Q: What does LC-ωPBE give for AlScN2 (P-4m2, tetragonal) (-1% biaxial strain in the (001) plane)?
A: The computed direct gap Eg,dir is 9.536 eV.

Task: estimate the HSE06 result for SrTlAlTeSe3 (Aem2).
Answer: computed direct gap Eg,dir 1.081 eV

Task: estimate the HSE06 result for ScLiSeTe (R3m, rhombohedral).
Answer: computed direct gap Eg,dir 2.200 eV

Task: estimate the SCAN+rVV10 result for CdCu2GeS2Se2 (Fmm2, orthorhombic) (-3.6% biaxial strain in the (001) plane).
Answer: computed direct gap Eg,dir 0.390 eV

Q: What does HSE06 give for CaMg5Se6 (C2/m) (-1% biaxial strain in the (100) plane)?
A: The computed direct gap Eg,dir is 3.426 eV.

Task: estimate the evGW@r²SCAN result for LaBaNaBr6 (P3, trigonal).
Answer: computed direct gap Eg,dir 7.082 eV

Task: estimate the mBEEF result for BiAsTe3 (Cm, monoclinic).
Answer: computed direct gap Eg,dir 0.465 eV

Task: estimate the HSE06 result for Zn2MgS3 (P3m1, trigonal).
Answer: computed direct gap Eg,dir 3.563 eV